Calculated properties

1. TaB$_{2}$ (P6/mmm, no. 191), Hf$_{Ta}$: PBEsol on r2SCAN geometries (remark: not checked against measurements) defect formation energy of dissolved Hf, chemical potentials fixed by bulk Hf and bulk Ta -1.17 eV
2. B penetration into W(110), 1.8 B atoms/nm², from its most stable site up to 2.15 Å deep to that 2.15 to 4.3 Å deep: RPBE + harmonic transition-state theory on rescaled rev-vdW-DF2 geometries and vibrations (remark: not checked against measurements) log10 of the rate coefficient in 1/s at 200 °C -14.2, log10 of the rate coefficient in 1/s at 300 °C -9.4, log10 of the rate coefficient in 1/s at 400 °C -6.0